Within PBE+D3(BJ), MoSSe [P63mc] (+0.8% biaxial strain in the (0001) plane) is found to have an energy difference ΔE with respect to the unstrained lattice of 1.604 meV per atom and a mean biaxial stress (tension positive) of 1.945 GPa.